DFT results

V2Se (P4/nmm), sheet, 3 layers | HSE06+D3(BJ) | density of states within about 0.2 eV of the Fermi level 0.566 states/eV per atom
Sn2Ge3Si (#8) | r2SCAN meta-GGA | lattice constant a 7.267 Å | lattice constant b 12.56 Å | lattice constant c 4.182 Å | density 5.145 g/cm³ | mean distance to the nearest neighbour 2.486 Å | mean distance from Si to its 4 nearest neighbours 2.434 Å
Nb2CaSrO6 (100) (#121), 11.2 Å slab | GGA-PBEsol | work function 2.7 eV
MoTe2 (#187) | rVV10 | hole mass (harmonic mean over directions) 1.757 m_e
AgCuPd4Sc6 (#139) | PET-MAD-S 1.6 (machine-learned potential) | shear modulus (Hill average) 39.05 GPa | Young's modulus (Hill average) 103.0 GPa | highest zone-centre vibration of the computed cell 233.0 cm⁻¹ | energy of mixing from Sc3Pd2Cu and Sc3Pd2Ag in the P4/mmm structure 7.333 meV/atom | Poisson's ratio (Hill average) 0.318 | longitudinal speed of sound in a polycrystal 4.702 km/s
VCsSSe2 (#2) | r2SCAN+rVV10 | largest spin moment on one atom 1.028 μB
InPdPtSc (#216) | MACE-MPA-0 (machine-learned potential) | formation energy -0.9 eV per atom
VTeSe4 (#12), 2D slab, 4L | rVV10 | cleavage energy 0.4 J/m²
Pt3TaSe8 (#164) | optB88-vdW | density of states within about 0.4 eV of the Fermi level 0.254 states/eV per atom
AgLaOSe (100) (#129), 10.2 Å slab | HISS+SOC | ionization energy 4.3 eV
CuCoCa2N2 (#47), point defect Ni_Co, 1 out of 4 | r2SCAN+rVV10 | net spin moment of the cell 1 μB | largest spin moment on one atom 1.442 μB
SnInPt2Ba (010) (#11), 7.0 Å slab | WC | work function 3.1 eV
GaAl3AsSb3 (P3m1), (11-20) surface, 10.7 Å film | sX-LDA | ionization energy 5.4 eV
Re2NiO8 (#164) | r2SCAN meta-GGA | theoretical widest gap near the Fermi level 2.916 eV | theoretical gap between filled and empty levels 2.916 eV
Zr2Hf6N (111) (#225), 20.6 Å slab | r2SCAN meta-GGA | surface energy 1.9 J/m²
NbCaBa2O6 (#12) | r2SCAN meta-GGA | density of states within about 0.2 eV of the Fermi level 0.932 states/eV per atom